DFT results

[r2SCAN on HSE06 geometries] w-aluminium nitride, Ca-Ge pair (Ca_Al–Ge_Al), charge +1, spin 1/2, about C1 symmetry, nucleus: N with 4 Al at 1.86 to 1.91 Å, 2.79 Å from the atom with the most spin: ¹⁴N quadrupole coupling constant e²qQ/h = 0.13 MHz, integrated spin magnetization in the atom's Voronoi volume = 0.061 electrons